* calcium magnesium selenide (CaMgSe2) (P4/mmm, #123): WC average volume per atom 23.0 Å3/atom
* Cd3ZnSeTe3 (R3m), -2.25% biaxial strain in the (10-10) plane, other dimensions held: SevenNet-0 (machine-learned potential) E_strain 9.240 meV atom⁻¹, mean in-plane stress (negative in compression) -2.133 GPa
* cadmium metastannate (R3c, #161): BEEF-vdW effective mass of electrons 0.14 m_e
* intermetallic Ba2Pd (I4/mmm, #139): r²SCAN-L average volume per atom 40.3 Å3/atom
* magnesium metasilicate post-perovskite (Cmcm, #63), +2% [010] uniaxial strain, lateral dimensions fixed: HSE06+BSE exciton binding energy (lowest direct state) 0.470 eV, excitation energy of the lowest-lying bright excitonic state 6.279 eV, real part of the complex refractive index at 589 nm with excitonic effects 1.814 [expt.: unstrained MgSiO3 (clinoenstatite): refractive index 1.66 (at 589 nm, single value)]
* Mg2CdTe3 (Cc): DFT-LDA average volume per atom 32.5 Å3/atom
* zinc blende aluminium antimonide, -3.6% isotropic strain within the (001) plane: rSCAN calculated E_g 1.13 eV [expt.: unstrained AlSb (F-43m): band gap 1.65 eV (300 K)]
* intermetallic Ta7Cr (Cmmm, #65): r²SCAN softest optical mode frequency at q = 0 (negative if unstable) 86.26 cm^-1
* BeCdSeTe (Pmm2, #25), +1% strain applied along the [001] axis: rMS-RPBEl E_strain 0.362 meV atom⁻¹, uniaxial stress (tension positive) 0.542 GPa
* intermetallic MnCoNiCd (F-43m, #216): GGA-PBEsol softest optical mode frequency at q = 0 (negative if unstable) 187.8 cm^-1
* sodium strontium bismuth fluoride (Na2SrBiF) (P4/mmm, #123): PET-MAD-S 1.6 (machine-learned potential) bulk modulus 38 GPa
* InGa5BSb7 (R3m, #160): r²SCAN (remark: without LO-TO splitting) maximum zone-center phonon frequency (no LO-TO splitting) 545 cm^-1
* lead germanide (PbGe2) (C2/m, #12): HSE average volume per atom 28.4 Å3/atom
* Sc2ZrZn6 (P6/mmm): MACE-MPA-0 (machine-learned potential) (remark: without LO-TO splitting) maximum zone-center phonon frequency (no LO-TO splitting) 216 cm^-1
* WTlOBr4 (C2/m, #12), +1.6% isotropic strain within the (100) plane: rVV10 average volume per atom 27.0 Å3/atom
* NbHf2SiC4 (P3m1, #156), in the NbTi2SiC4 lattice: GGA-PBEsol (remark: without LO-TO splitting) maximum zone-center phonon frequency (no LO-TO splitting) 819 cm^-1
* WZr3Si3Ge (Pm): PET-OMat-S (machine-learned potential) bulk modulus 142 GPa
* manganese iridium cobalt germanide (MnIrCoGe) (F-43m, #216), at p = 6 GPa: HSE average volume per atom 12.9 Å3/atom
* Y2ScRh3Ni3In3 (Imm2): r²SCAN average volume per atom 17.0 Å3/atom
* D022 VAl3 (I4/mmm), +0.8% uniaxial strain along [100]: MACE-MPA-0 (machine-learned potential) average volume per atom 14.3 Å3/atom
* Tl2SiCl6 (Fm-3m, #225): HSE06+BSE exciton binding energy (lowest direct state) 0.877 eV, real part of the complex refractive index at 589 nm with excitonic effects 2.132
* intermetallic GdTi2Mn3 (P4/mmm, #123): r²SCAN+SOC (remark: not the ground state; doubtful) net magnetization 2.07 μ_B/atom
* stannite CuZn2InS4, +1.6% strain applied along the [110] axis: HSE cell parameter a 5.531 Å, lattice parameter c 10.91 Å, ρ 4.352 g cm⁻³, average distance from each atom to its closest neighbor 2.362 Å, distance from indium to the closest atom in its first coordination shell 2.469 Å, maximum distance from In to its first-shell neighbors 2.474 Å
* calcium iron copper oxide (Ca3FeCu2O6) (C2/m, #12): DFT-LDA (remark: doubtful: it includes the strain energy of another functional's geometry) formation energy -2.23 eV/atom